Relaxed structures from a DFT study of Ge on As's site at the As core of the perfect 60° dislocation in GaAs (F-43m)

They can include metastable forms and reference structures, such as a clean host or a free molecule. Learned potentials proposed many of the starting structures, and made any amorphous part.

The defect in the dipole's cell (As287Ga288Ge, charge -1), relaxed in r2SCAN:
576
Lattice="18.9511 -19.7375 -0.8986 22.6495 19.7375 0.508 0 0 16.0337" pbc="T T T"
As 24.83 -0.431 -0.207
As 23.021 -3.707 0.034
Ga 18.363 -2.883 0.04
Ga 25.325 -2.868 0.032
As 16.126 -3.755 0.12
As 20.649 -16.863 0.192
Ga 23.034 -16.03 0.184
As 23.192 -13.56 0.226
Ga 25.556 -12.766 0.247
As 25.607 -10.273 0.234
Ga 20.929 -9.452 0.221
As 20.876 -6.992 0.172
As 27.956 -6.918 0.218
Ga 16.275 -6.197 0.234
Ga 23.182 -6.171 0.153
As 30.333 -3.434 0.197
Ga 16.125 -16.04 0.253
As 16.28 -13.587 0.314
Ga 18.582 -12.74 0.254
As 18.625 -10.284 0.262
Ga 27.951 -9.437 0.282
Ga 30.296 -5.99 0.281
Ga 11.651 -3.093 0.263
Ga 14.083 -9.511 0.386
As 14.034 -7.101 0.395
As 11.786 -10.288 0.492
Ga 32.868 -2.737 0.493
Ga 9.473 -6.365 0.591
As 40.42 -0.439 0.646
As 7.159 -7.051 0.698
As 9.459 -3.984 0.692
As 33.493 -0.317 0.731
Ga 35.901 0.447 0.68
Ga 5.177 -2.854 0.844
As 36.46 2.868 0.826
Ga 34.445 7.045 0.947
As 5.732 -0.432 1.035
Ga 1.196 0.438 1.019
Ga 8.163 0.373 1.048
Ga 32.139 3.97 1.001
As 32.132 6.358 1.05
As 8.837 2.775 1.128
As 29.902 3.112 1.14
Ga 29.813 10.281 1.147
Ga 27.563 7.078 1.234
As 27.521 9.496 1.246
Ga 11.375 3.505 1.319
As 11.317 6.037 1.278
Ga 13.662 6.937 1.343
As 13.658 9.456 1.287
Ga 22.976 10.286 1.345
Ga 25.332 13.594 1.324
Ga 25.449 3.748 1.416
As 18.414 6.163 1.419
As 25.316 6.192 1.351
Ga 20.717 6.99 1.409
As 20.672 9.451 1.376
Ga 16.003 10.279 1.355
As 23.028 12.742 1.37
As 16.06 12.766 1.356
Ga 18.421 13.56 1.393
As 18.614 16.023 1.45
As 25.504 16.045 1.399
As 16.275 2.848 1.496
As 23.218 2.863 1.516
Ga 18.573 3.697 1.513
Ga 20.99 16.863 1.451
As 14.488 -0.512 1.672
Ga 16.718 0.401 1.733
As 21.403 -0.439 1.804
As 28.273 -0.355 1.786
Ga 23.647 0.427 1.766
Ga 21.811 -2.882 2.018
As 19.539 -3.722 2.06
As 26.606 -3.655 2.08
Ga 14.932 -2.932 2.088
Ga 28.949 -2.768 2.133
Ga 30.267 0.907 2.068
As 17.201 -16.888 2.242
Ga 19.539 -16.022 2.202
Ga 22.042 -12.733 2.23
As 22.094 -10.267 2.228
Ga 24.424 -9.451 2.228
As 17.428 -7.015 2.237
As 24.389 -6.974 2.173
Ga 19.707 -6.175 2.175
Ga 26.716 -6.135 2.2
As 19.712 -13.563 2.25
Ga 15.189 -12.744 2.338
As 29.116 -10.307 2.31
Ga 17.488 -9.461 2.275
As 31.472 -6.883 2.316
As 12.73 -3.828 2.322
As 15.211 -10.315 2.374
Ga 12.868 -6.247 2.381
Ga 10.643 -9.514 2.52
Ga 33.849 -6.119 2.456
As 34.006 -3.635 2.503
As 10.613 -7.115 2.572
Ga 36.44 -2.862 2.559
Ga 6.08 -6.203 2.729
Ga 8.479 -3.097 2.747
As 36.954 -0.432 2.671
Ga 39.334 0.419 2.651
As 6.168 -3.771 2.823
Ga 32.568 0.733 2.782
Ga 35.464 3.79 2.851
As 35.541 6.212 2.93
As 9.099 -0.732 3.021
As 2.266 -0.415 3.017
Ga 4.656 0.432 3.035
As 33.173 3.087 2.973
As 5.21 2.864 3.087
Ga 7.66 3.629 3.131
Ga 30.999 7.121 3.078
As 30.967 9.521 3.13
Ga 28.763 3.909 3.163
As 7.76 6.122 3.163
As 28.721 6.315 3.221
Ga 10.136 6.904 3.26
As 24.115 9.46 3.342
Ga 12.486 10.323 3.271
Ga 26.396 10.311 3.267
As 26.428 12.746 3.311
As 12.683 2.719 3.358
As 26.601 2.917 3.426
As 14.884 6.131 3.373
As 21.886 6.164 3.418
Ga 17.211 6.972 3.409
Ga 24.164 7.012 3.36
As 17.179 9.449 3.367
Ga 19.508 10.267 3.38
As 19.568 12.732 3.393
Ga 21.898 13.565 3.383
As 22.09 16.022 3.443
Ga 24.427 16.89 3.416
As 19.775 2.86 3.544
Ga 15.003 3.645 3.455
Ga 22.046 3.707 3.505
Ga 13.196 0.255 3.553
Ga 27.053 0.504 3.743
As 17.923 -0.443 3.779
As 24.837 -0.43 3.811
Ga 20.178 0.413 3.756
As 23.026 -3.709 4.049
Ga 18.338 -2.882 4.033
Ga 25.329 -2.868 4.046
As 16.096 -3.747 4.115
As 20.643 -16.863 4.195
Ga 23.026 -16.022 4.192
As 23.19 -13.554 4.233
As 25.606 -10.269 4.244
Ga 20.932 -9.454 4.234
As 20.88 -6.994 4.186
As 27.957 -6.918 4.229
Ga 16.266 -6.19 4.236
Ga 23.185 -6.172 4.166
As 30.334 -3.433 4.207
Ga 16.127 -16.044 4.263
As 16.282 -13.592 4.326
Ga 25.554 -12.76 4.26
Ga 18.584 -12.742 4.265
As 18.628 -10.286 4.274
Ga 27.952 -9.437 4.296
Ga 30.297 -5.99 4.291
Ga 14.07 -9.476 4.377
As 14.008 -7.052 4.372
Ga 11.653 -3.033 4.382
As 11.153 -0.656 4.39
As 11.785 -10.284 4.504
Ga 32.869 -2.738 4.502
Ga 9.476 -6.364 4.606
As 40.397 -0.442 4.642
As 7.162 -7.046 4.713
As 9.47 -3.983 4.721
As 33.498 -0.318 4.74
Ga 35.907 0.446 4.69
As 36.462 2.867 4.834
Ga 5.169 -2.857 4.854
As 5.713 -0.442 5.036
Ga 8.164 0.317 5.015
Ga 1.16 0.442 5.01
Ga 32.141 3.973 5.01
Ga 34.447 7.048 4.956
As 8.828 2.742 5.134
As 29.905 3.114 5.149
As 32.134 6.361 5.058
Ga 27.564 7.079 5.243
Ga 29.816 10.285 5.157
Ga 11.356 3.452 5.312
As 11.315 6.005 5.282
As 13.654 9.445 5.296
As 27.524 9.498 5.255
Ga 25.33 13.589 5.331
Ga 25.447 3.746 5.424
As 18.406 6.154 5.428
As 25.316 6.19 5.36
Ga 13.65 6.922 5.354
Ga 20.711 6.984 5.417
As 20.667 9.445 5.384
Ga 15.998 10.271 5.363
Ga 22.972 10.283 5.353
As 23.024 12.738 5.377
As 16.057 12.76 5.364
Ga 18.416 13.556 5.4
As 25.498 16.039 5.403
As 16.258 2.836 5.506
As 23.214 2.861 5.525
Ga 18.558 3.688 5.521
As 18.608 16.019 5.455
Ga 20.981 16.859 5.454
As 14.462 -0.527 5.67
Ga 16.695 0.389 5.735
As 21.368 -0.44 5.802
As 28.282 -0.355 5.796
Ga 23.623 0.423 5.768
Ga 21.796 -2.881 6.019
As 19.52 -3.716 6.059
As 26.61 -3.655 6.09
Ga 14.931 -2.929 6.109
Ga 28.953 -2.768 6.145
Ga 30.273 0.911 6.081
Ga 19.54 -16.027 6.211
Ga 22.044 -12.736 6.242
As 22.097 -10.27 6.238
Ga 24.425 -9.453 6.24
As 17.418 -7.009 6.242
As 24.392 -6.977 6.183
Ga 19.698 -6.171 6.179
Ga 26.717 -6.135 6.21
As 17.204 -16.895 6.25
As 19.714 -13.567 6.26
Ga 15.186 -12.731 6.338
As 29.117 -10.323 6.318
Ga 17.484 -9.456 6.281
As 31.471 -6.888 6.325
As 15.201 -10.297 6.365
Ga 12.871 -6.267 6.398
As 12.745 -3.856 6.381
Ga 10.64 -9.513 6.532
Ga 33.847 -6.123 6.464
As 34.006 -3.638 6.512
As 10.61 -7.116 6.589
Ga 36.44 -2.864 6.568
Ga 6.072 -6.203 6.742
As 36.959 -0.435 6.681
Ga 39.341 0.414 6.665
As 6.152 -3.775 6.834
Ga 8.459 -3.091 6.771
Ga 32.574 0.734 6.79
Ga 35.467 3.792 6.859
As 35.542 6.215 6.939
As 2.21 -0.42 7
Ga 4.573 0.444 6.994
As 33.176 3.089 6.982
As 8.999 -0.719 7.072
As 5.199 2.861 7.086
Ga 7.656 3.615 7.139
Ga 30.999 7.12 7.086
As 30.966 9.52 7.14
Ga 28.763 3.909 7.17
As 7.757 6.112 7.165
As 28.72 6.316 7.229
Ga 10.137 6.878 7.268
As 24.111 9.456 7.35
Ga 12.483 10.316 7.28
Ga 26.392 10.308 7.275
As 26.422 12.742 7.32
As 12.663 2.7 7.366
As 26.601 2.916 7.433
As 14.874 6.117 7.383
As 21.881 6.159 7.426
Ga 17.201 6.962 7.419
Ga 24.16 7.008 7.368
As 17.174 9.441 7.376
Ga 19.502 10.261 7.388
As 19.562 12.726 7.4
Ga 21.891 13.56 7.39
As 22.078 16.016 7.447
Ga 24.411 16.883 7.417
Ga 14.983 3.629 7.469
Ga 22.038 3.703 7.513
Ga 13.136 0.233 7.554
As 19.765 2.857 7.552
Ga 27.049 0.501 7.744
As 17.889 -0.444 7.797
As 24.831 -0.431 7.808
Ga 20.152 0.41 7.766
Ga 18.333 -2.88 8.042
Ga 25.323 -2.869 8.049
As 16.093 -3.745 8.133
As 23.018 -3.708 8.05
As 20.645 -16.867 8.206
Ga 23.029 -16.034 8.202
As 23.192 -13.564 8.244
Ga 20.93 -9.453 8.239
As 20.876 -6.992 8.188
As 27.958 -6.921 8.236
Ga 16.263 -6.188 8.247
Ga 23.182 -6.171 8.17
As 30.338 -3.436 8.215
Ga 16.129 -16.046 8.266
As 16.284 -13.594 8.322
Ga 25.557 -12.771 8.267
Ga 18.585 -12.743 8.271
As 18.627 -10.285 8.277
As 25.608 -10.277 8.252
Ga 27.952 -9.441 8.3
Ga 30.298 -5.992 8.299
Ga 14.072 -9.487 8.384
As 14.012 -7.067 8.385
Ga 11.615 -3.026 8.402
As 11.084 -0.656 8.403
As 11.784 -10.284 8.515
Ga 32.872 -2.737 8.512
Ga 9.469 -6.355 8.621
As 7.158 -7.048 8.722
As 9.441 -3.978 8.75
As 40.408 -0.444 8.66
As 33.502 -0.317 8.749
Ga 35.911 0.445 8.699
As 36.464 2.867 8.842
Ga 5.136 -2.869 8.862
As 5.549 -0.441 8.996
Ga 7.932 0.248 9.045
Ga 1.176 0.437 9.031
Ga 32.14 3.972 9.018
Ga 34.446 7.048 8.966
As 8.78 2.684 9.129
As 32.133 6.36 9.067
As 29.904 3.112 9.156
Ga 29.813 10.285 9.167
Ga 11.317 3.389 9.329
As 11.308 5.969 9.294
Ga 27.562 7.079 9.25
As 13.65 9.436 9.303
As 27.521 9.497 9.264
Ga 25.318 13.583 9.339
Ga 25.447 3.746 9.431
As 18.4 6.147 9.437
As 25.315 6.19 9.368
Ga 13.638 6.908 9.363
Ga 20.706 6.979 9.425
As 20.663 9.44 9.392
Ga 15.993 10.267 9.371
Ga 22.967 10.278 9.361
As 23.015 12.732 9.385
As 16.055 12.756 9.372
Ga 18.415 13.554 9.408
As 25.474 16.03 9.408
As 16.245 2.826 9.518
As 23.214 2.861 9.531
Ga 18.547 3.679 9.532
As 18.608 16.018 9.465
Ga 20.982 16.858 9.465
As 14.387 -0.531 9.748
As 21.377 -0.44 9.797
As 28.275 -0.357 9.8
Ga 16.637 0.373 9.758
Ga 23.628 0.424 9.768
Ga 21.797 -2.882 10.025
As 19.521 -3.715 10.066
As 26.606 -3.656 10.095
Ga 14.925 -2.923 10.127
Ga 28.95 -2.77 10.147
Ga 30.27 0.906 10.081
Ga 19.541 -16.029 10.222
Ga 22.044 -12.738 10.249
As 22.094 -10.271 10.245
Ga 24.424 -9.454 10.245
As 17.422 -7.01 10.248
As 24.389 -6.977 10.189
Ga 19.7 -6.17 10.184
Ga 26.715 -6.136 10.215
As 17.203 -16.889 10.26
As 19.713 -13.568 10.268
Ga 15.191 -12.75 10.34
As 29.117 -10.322 10.322
Ga 17.487 -9.458 10.287
As 31.473 -6.888 10.332
As 15.213 -10.322 10.36
Ga 12.862 -6.28 10.402
As 12.745 -3.872 10.376
Ga 10.636 -9.512 10.544
Ga 33.849 -6.121 10.472
As 34.01 -3.637 10.521
As 10.6 -7.115 10.603
Ga 36.445 -2.863 10.578
Ga 6.07 -6.19 10.746
As 36.964 -0.433 10.692
Ga 39.348 0.416 10.679
As 6.165 -3.766 10.833
Ga 8.446 -2.955 10.769
Ga 32.571 0.731 10.795
As 9.105 -0.639 10.928
Ga 35.465 3.788 10.866
As 35.543 6.209 10.946
As 2.228 -0.42 11.035
As 33.174 3.086 10.989
Ga 4.599 0.432 11.05
As 5.202 2.853 11.101
Ga 7.667 3.602 11.131
Ga 30.997 7.119 11.094
As 30.963 9.518 11.148
Ga 28.761 3.907 11.178
As 7.759 6.103 11.175
As 28.718 6.313 11.236
Ga 10.135 6.883 11.264
Ga 12.484 10.318 11.285
Ga 26.392 10.312 11.283
As 26.422 12.745 11.326
As 12.662 2.635 11.397
As 26.599 2.915 11.441
As 14.872 6.111 11.389
As 21.884 6.162 11.433
Ga 17.198 6.961 11.426
Ga 24.161 7.01 11.376
As 17.173 9.441 11.383
As 24.111 9.458 11.357
Ga 19.502 10.262 11.396
As 19.562 12.727 11.409
Ga 21.891 13.561 11.399
Ga 24.412 16.884 11.431
Ga 14.967 3.616 11.48
Ga 22.042 3.706 11.519
As 22.079 16.017 11.46
As 19.771 2.859 11.558
As 17.921 -0.44 11.788
As 24.829 -0.432 11.815
Ga 13.269 0.179 11.82
Ga 20.175 0.412 11.76
Ga 27.046 0.5 11.751
As 16.1 -3.743 12.142
As 23.018 -3.707 12.058
Ga 18.338 -2.876 12.051
Ga 25.323 -2.869 12.056
As 20.646 -16.866 12.219
Ga 23.031 -16.034 12.21
Ga 20.929 -9.453 12.247
As 20.875 -6.992 12.196
As 27.956 -6.92 12.243
Ga 23.181 -6.171 12.178
As 30.334 -3.434 12.222
Ga 16.128 -16.042 12.279
As 16.281 -13.589 12.337
As 23.192 -13.563 12.252
Ga 25.557 -12.77 12.271
Ga 18.583 -12.743 12.279
As 18.625 -10.286 12.286
As 25.606 -10.276 12.259
Ga 27.952 -9.441 12.305
Ga 16.268 -6.188 12.253
Ga 30.297 -5.991 12.305
Ga 14.085 -9.524 12.376
As 14.035 -7.116 12.358
As 11.786 -10.293 12.519
Ga 11.701 -3.139 12.459
Ga 32.872 -2.737 12.518
Ga 9.459 -6.329 12.631
As 7.154 -7.047 12.727
As 9.447 -3.946 12.721
As 11.274 -0.795 12.74
As 40.415 -0.44 12.676
Ga 35.91 0.445 12.707
As 33.5 -0.317 12.756
Ga 5.152 -2.856 12.852
Ga 8.133 0.265 12.941
As 36.463 2.867 12.851
As 5.685 -0.446 13.026
Ga 32.139 3.969 13.025
Ga 34.445 7.042 12.972
Ga 1.187 0.436 13.057
As 8.822 2.713 13.143
As 32.132 6.356 13.074
As 29.902 3.112 13.164
Ga 29.812 10.286 13.174
Ga 11.34 3.453 13.311
As 11.317 6.005 13.296
Ga 27.562 7.079 13.258
As 13.656 9.448 13.31
As 27.52 9.497 13.27
Ga 25.325 13.59 13.345
Ga 25.447 3.746 13.439
As 18.412 6.165 13.443
As 25.315 6.19 13.376
Ga 13.652 6.927 13.365
Ga 20.715 6.991 13.432
As 20.669 9.45 13.4
Ga 16 10.274 13.378
Ga 22.973 10.285 13.369
As 23.022 12.739 13.393
As 16.059 12.762 13.38
Ga 18.419 13.558 13.418
As 25.487 16.038 13.417
As 16.274 2.839 13.52
As 23.215 2.862 13.539
Ga 18.565 3.7 13.536
As 18.613 16.021 13.476
Ga 20.988 16.861 13.479
As 21.376 -0.437 13.811
As 28.275 -0.357 13.808
Ga 16.803 0.4 13.801
Ga 23.629 0.423 13.777
As 14.599 -0.484 13.852
Ga 21.8 -2.879 14.035
As 19.526 -3.716 14.075
As 26.605 -3.655 14.103
Ga 14.951 -2.922 14.15
Ga 30.268 0.907 14.088
Ga 19.54 -16.025 14.231
As 24.389 -6.977 14.197
Ga 19.7 -6.17 14.194
Ga 26.715 -6.136 14.223
Ga 28.948 -2.77 14.156
As 17.202 -16.888 14.27
As 19.712 -13.565 14.277
Ga 22.043 -12.736 14.257
As 22.094 -10.27 14.253
As 29.117 -10.313 14.331
Ga 17.485 -9.459 14.296
Ga 24.424 -9.453 14.253
As 17.422 -7.012 14.257
As 31.473 -6.884 14.341
Ga 15.187 -12.737 14.357
As 15.204 -10.306 14.386
Ga 12.923 -6.404 14.402
As 12.842 -4.033 14.381
Ga 10.633 -9.519 14.544
Ga 33.85 -6.12 14.48
As 34.008 -3.635 14.529
As 10.615 -7.124 14.592
Ga 36.444 -2.862 14.587
As 36.961 -0.432 14.702
Ga 39.344 0.417 14.688
Ga 6.064 -6.209 14.754
As 6.131 -3.782 14.839
Ga 8.425 -3.077 14.776
Ga 32.568 0.732 14.803
Ga 35.464 3.79 14.875
As 2.274 -0.419 15.048
Ga 4.668 0.428 15.049
As 33.173 3.086 14.998
As 35.542 6.211 14.955
As 8.908 -0.683 15.058
As 5.214 2.86 15.11
Ga 7.665 3.614 15.128
Ga 30.996 7.114 15.102
Ge 11.318 -0.934 15.224
Ga 28.761 3.906 15.187
As 7.761 6.111 15.183
As 28.717 6.312 15.245
As 30.961 9.513 15.154
Ga 10.136 6.895 15.27
Ga 12.486 10.322 15.293
Ga 26.392 10.308 15.291
As 26.417 12.74 15.335
As 12.701 2.812 15.399
As 14.899 6.157 15.395
As 21.887 6.167 15.442
Ga 17.222 6.99 15.435
Ga 24.163 7.012 15.384
As 17.186 9.462 15.392
As 24.111 9.459 15.366
Ga 19.514 10.275 15.406
As 19.571 12.737 15.419
Ga 21.9 13.568 15.409
Ga 24.43 16.89 15.442
As 26.599 2.915 15.45
Ga 15.036 3.681 15.482
Ga 22.048 3.711 15.529
As 22.093 16.024 15.471
As 19.779 2.863 15.566
Ga 13.227 0.409 15.712
As 17.983 -0.444 15.84
Ga 20.218 0.421 15.801
Ga 27.047 0.5 15.761
